Calculated properties

When Li2SiF6 (P-31m) is calculated with r2SCAN meta-GGA, the ε_elec from r2SCAN is 2.00.